Within r2SCAN+rVV10, (cyclopentadienyl)indium adsorbed on a full inhibitor layer of (dimethylamino)trimethylsilane (bound by SiMe3(NMe2) + H* → SiC3H9* + C2H7N; 2.5 per nm²) on OH-terminated amorphous HfO2 (6.7 OH nm⁻²) (in-plane cell area 1.19 nm²) (remark: one patch of a glass that a learned potential made) is found to have a shortest distance from the molecule's In to an inhibitor's H of 2.97 Å, a height of the precursor's In above the undisturbed layer's top heavy atom of -0.4 Å and a net Bader charge of the adsorbed molecule of 0.05 e.
MoCl5 adsorbed on TiN(111):F (one F in each N site of the next layer to grow) (in-plane cell area 0.93 nm²) was studied in RPBE//r2SCAN+rVV10 (remark: not checked against measurements), where its molecular adsorption energy (negative if bound) equals 0.14 eV.
Within rev-vdW-DF2//r2SCAN+rVV10, the reaction Mo(PhEt)(PhEt·H)* + H2 → MoH(PhEt)* + PhEt·H2 on methylated amorphous SiO2 (a model of SiOCH), with 2.8 Si-CH3 and 1.4 OH per nm², carrying the product of O-H* + Mo(PhEt)2 → O-Mo(PhEt)(PhEt·H)* (in-plane cell area 1.45 nm²) (remark: not checked against measurements; a lower path may exist; one patch of a glass that a learned potential made; the precursor's own reaction is doubtful; the slab may have a lower form) is found to have an activation barrier (from the adsorbed state) of 0.92 eV and a transition-state energy (relative to the separated reactants) of 0.84 eV.